First-principles data

At the r2SCAN level, an O atom (bonded to 3 In and 1 Zn; 3.12 Å from the defect) at an O vacancy holding one H (charge +1; as H on metal; the missing O was bonded to 3 In and 1 Zn; nearest metals In at 2.1 Å, In at 2.2 Å, In at 2.5 Å, Zn at 2.7 Å and In at 3.6 Å) in amorphous oxide of In and Zn in the atomic ratio 2:1 (remark: such values missed their lab check; a learned potential made the glass; includes a lasting rearrangement of the glass) shows a ¹⁷O quadrupole coupling C_Q (eQV_zz/h) of -1.39 MHz and an asymmetry parameter of the nuclear quadrupole interaction of 0.84.
According to LAK on r2SCAN geometries, an O atom (bonded to 1 In and 3 Zn at 1.96 to 2.27 Å) in amorphous In-Ga-Zn oxide (In:Ga:Zn = 1:1:2) (defect-free, quenched sample 7) (remark: such values missed their lab check; a learned potential made the glass) has a ¹⁷O quadrupole coupling C_Q (eQV_zz/h) of -1.64 MHz.
According to r2SCAN, an O atom (bonded to 2 In and 1 Ga; 3.24 Å from the defect) at interstitial H (charge -1; as a hydroxyl; nearest metals Zn at 2.7 Å, Ga at 2.7 Å, Ga at 2.9 Å, In at 2.9 Å and Ga at 3.2 Å) in amorphous InGaZnO_x (In/Ga/Zn molar ratio 1/3/2) (remark: such values missed their lab check; a learned potential made the glass; metals trap two of the electrons, and in HSE06 such forms are almost never as stable as charge +1) has a ¹⁷O quadrupole coupling C_Q (eQV_zz/h) of 5.58 MHz and an asymmetry parameter of the nuclear quadrupole interaction of 0.29.
According to r2SCAN, an O atom (bonded to 2 In and 2 Zn; 3.82 Å from the defect) at an O vacancy holding one H (charge -1; as H on metal; the missing O was bonded to 1 In and 3 Zn; nearest metals Zn at 1.5 Å, Zn at 1.9 Å, In at 2.2 Å, Zn at 2.7 Å and Zn at 2.9 Å) in amorphous In-Zn oxide (In:Zn = 1:3) (remark: such values missed their lab check; a learned potential made the glass; it may ionize in a larger cell; metals trap two of the electrons, and in HSE06 such forms are almost never as stable as charge +1) has a ¹⁷O quadrupole coupling C_Q (eQV_zz/h) of 1.48 MHz and an asymmetry parameter of the nuclear quadrupole interaction of 0.11.
According to HSE06 on r2SCAN geometries, an O atom (bonded to 1 In and 2 Ga; to 2 In and 2 Ga without the defect; 2.32 Å from the defect) at an O vacancy holding two H (charge 0; as two H on metals; the missing O was bonded to 2 In, 1 Ga and 1 Zn; nearest metals Zn at 1.7 Å, Ga at 2.0 Å, In at 2.8 Å, In at 2.8 Å and In at 3.2 Å) in amorphous In-Ga-Zn oxide (In:Ga:Zn = 3:2:1) (remark: such values missed their lab check; a learned potential made the glass; includes a lasting rearrangement of the glass) has a ¹⁷O quadrupole coupling C_Q (eQV_zz/h) of 4.11 MHz.
According to LAK on r2SCAN geometries, an O atom (bonded to 1 In and 2 Ga; 2.77 Å from the defect) at an O vacancy holding one H (charge -1; as H on metal; the missing O was bonded to 1 In and 2 Ga; nearest metals Ga at 2.0 Å, Ga at 2.2 Å, In at 2.3 Å, In at 2.8 Å and In at 3.5 Å) in amorphous oxide of In and Ga in the atomic ratio 1:1 (remark: such values missed their lab check; a learned potential made the glass; metals trap two of the electrons, and in HSE06 such forms are almost never as stable as charge +1; includes a lasting rearrangement of the glass) has a ¹⁷O quadrupole coupling C_Q (eQV_zz/h) of -4.95 MHz.
At the LAK on r2SCAN geometries level, an O atom (bonded to 1 Ga and 2 Zn; 2.39 Å from the defect) at an O vacancy holding one H (charge -1; as H on metal; the missing O was bonded to 2 Ga and 2 Zn; nearest metals Ga at 1.6 Å, Ga at 2.1 Å, Zn at 2.4 Å, Zn at 3.3 Å and Zn at 3.4 Å) in amorphous oxide of Ga and Zn in the atomic ratio 2:1 (remark: such values missed their lab check; a learned potential made the glass; metals trap two of the electrons; includes a lasting rearrangement of the glass) shows a ¹⁷O quadrupole coupling C_Q (eQV_zz/h) of 5.73 MHz.
At the HSE06 on r2SCAN geometries level, an O atom (bonded to 2 In and 2 Zn; to 2 In and 1 Zn without the defect; 3.70 Å from the defect) at interstitial H (charge +1; as a hydroxyl; nearest metals Ga at 2.3 Å, Zn at 2.3 Å, Zn at 2.7 Å, Ga at 2.8 Å and In at 3.0 Å) in low-density amorphous InGaZnO$_{4}$ (5.53 g/cm³) (remark: such values missed their lab check; a learned potential made the glass) shows a ¹⁷O quadrupole coupling C_Q (eQV_zz/h) of -2.07 MHz.